DFT results

Crystal & Symmetry & Case & Theory & Remark & Result \\
\hline
ordered CdSe$_{0.5}$S$_{0.5}$ & #115 & - & Stillinger-Weber (force field) & - & atomic volume 26.2 Å3/atom \\
Ti$_2$CuH$_2$(100) surface & #139 & 7.8 Å thick film & HSEsol & doubtful: it includes the strain energy of another functional's geometry & specific surface energy 2.05 J m-2 \\
TaSSe & - & ultrathin sheet & DFT-r2SCAN & - & computed occupied-unoccupied gap 0.000 eV \\
IrAl3 & P63/mmc & - & r²SCAN+rVV10 & - & N(E) within ~0.4 eV of E$_F$ 0.193 states/eV per atom \\
Sc$_3$Rh$_2$PdGa$_3$ & #189 & - & DFT-r2SCAN & doubtful & N(E) within ~0.2 eV of E$_F$ 0.601 states/eV per atom \\
IrCo$_4$(110) surface & #87 & 7.9 Å thick film & DFT-r2SCAN & - & average nearest-neighbor distance 2.449 Å; slab thickness d between the centres of the outermost atoms 6.926 Å; closest atom–atom distance 2.413 Å \\
SrAg$_3$Ga$_2$(100) surface & #12 & 14.8 Å thick film & mTASK & - & electron work function 2.65 eV \\
CsRbV2N4 & F-43m & - & DFT-PBEsol & - & n$_e$ − n$_o$ 0.000 \\
Nb5Te4 & I4/m & Na substituting for Nb (12-fold site), 1 in 15 & optB88-vdW & doubtful: it includes the strain energy of another functional's geometry & substitution energy 1.97 eV \\
Au$_5$In$_2$(110) surface & #15 & 9.6 Å thick film & DFT-PBEsol & doubtful: the cells may differ in a second way, such as a distortion that only some of them made, so their differences needn't come from the stated change & specific surface energy 0.82 J m-2 \\
ordered Hf$_{0.75}$Zr$_{0.25}$S$_2$ & #166 & - & HSE06+D3 & - & D$_{calc}$ 5.235 g/cm^3; average nearest-neighbor distance 2.535 Å; lattice constant a 7.259 Å; lattice parameter c 18.42 Å; mean nearest-neighbour (NN) distance of hafnium for a coordination number of 6 2.534 Å; mean nearest-neighbour (NN) distance of zirconium for a coordination number of 6 2.553 Å \\
akimotoite (magnesium metasilicate) & - & Mo substitutional on Mg (Mo$_{Mg}$), substituted fraction x = 1/8 & B1WC & doubtful: the run may have ended in a false, metastable or unconverged electronic or spin state & computed occupied-unoccupied gap 0.000 eV \\
Sr$_4$GeS$_5$ & #79 & In substitutional on Sr (In$_{Sr}$), substituted fraction x = 1/16 & SOGGA11 & - & total spin magnetic moment of the cell 1 μ_B; maximum atom-resolved spin moment 0.340 μ_B \\
Fr$_2$AsOF$_5$ & #107 & - & DFT-PBEsol & - & computed VBM–CBM gap 3.22 eV \\
SrVZnF$_6$(11$\bar{2}$0) surface & #149 & 5.4 Å thick film & DFT-r2SCAN & - & specific surface energy 0.63 J m-2 \\
Zr$_3$Fe$_2$Ir(110) surface & #123 & 6.8 Å thick film & PET-OMat-S (machine-learned potential) & - & specific surface energy 1.71 J m-2 \\
YCuSTe(100) surface & #14 & 12.4 Å thick film & DFT-r2SCAN & - & EA 3.61 eV \\
InSnVBr6 & P312 & - & DFT-HSE06 & - & computed largest eigenvalue gap in the neighborhood of the Fermi level 2.186 eV; computed occupied-unoccupied gap 0.530 eV; maximum atom-resolved spin moment 2.572 μ_B \\
ordered Cd$_{0.375}$Zn$_{0.625}$S$_{0.625}$Se$_{0.375}$ & #6 & Bi substitutional on Se (Bi$_{Se}$) (next to 3 Cd and 1 Zn), substituted fraction x = 1/6 & DFT-PBEsol & doubtful & total spin magnetic moment of the cell 0.109 μ_B; maximum atom-resolved spin moment 0.025 μ_B \\
TaIrAl$_2$ & #123 & Zn substitutional on Al (Zn$_{Al}$), substituted fraction x = 1/16 & DFT (LDA) & - & N(E) within ~0.4 eV of E$_F$ 0.261 states/eV per atom \\
Ru$_5$Pt & #189 & neutral Ru-on-Pt antisite defect (Ru$_{Pt}$), 36-atom supercell & r²SCAN+SOC & - & N(E) within ~0.4 eV of E$_F$ 0.870 states/eV per atom \\
TiSiSb(100) surface & #129 & 9.0 Å thick film & vdW-DF-cx & - & electron work function 4.14 eV \\
ZnGa$_2$SiAs$_4$ & #121 & - & TASK & - & conduction-band effective mass 0.17 m_0 \\
Ca$_2$Al$_2$O$_5$ (C2A) & #46 & - & ωB97X & - & computed largest eigenvalue gap in the neighborhood of the Fermi level 10.30 eV; computed occupied-unoccupied gap 10.30 eV \\
MgPd$_6$Zn$_5$(010) surface & #65 & 6.1 Å thick film & DFT-PBEsol & - & electron work function 4.59 eV \\
ordered Sr$_{0.5}$Ca$_{0.5}$IrSi & #99 & neutral Ir vacancy (V$_{Ir}$), 24-atom cell, μ$_i$ = μ$_i$(pure element) & DFT-PBEsol & - & formation energy 2.41 eV \\
HgZn4Te5 & I-4m2 & - & DFT-HSE06 & - & atomic volume 30.2 Å3/atom \\
Ba$_4$CuAgO$_8$ & #65 & - & MACE-MPA-0 (machine-learned potential) & - & atomic volume 16.2 Å3/atom \\
Rb$_2$PdO$_2$(010) surface & #36 & 11.2 Å thick film & DFT-HSE06 & - & computed direct band gap 1.376 eV \\
Sn$_2$Si$_6$C$_7$Ge & #160 & neutral C vacancy (V$_{C}$) (site 6 of 7), 48-atom supercell & DFT (LDA) & - & N(E) within ~0.4 eV of E$_F$ 0.143 states/eV per atom \\
W3Mo2S10 & Cm & sheet, 2 layers & rVV10 & - & computed direct band gap 1.520 eV \\
Rb$_3$K$_2$CuP$_2$ & #166 & - & PET-OMat-S (machine-learned potential) & - & formation enthalpy -0.25 eV per atom \\